Computed values

MgLa2Ga3 (P4/mmm)
functional: DFT (PBEsol)
compression modulus: 57 GPa

tetragonal Ti2NiSi2 (P4/mbm, #127)
functional: PET-OMat-S (machine-learned potential)
compression modulus: 152 GPa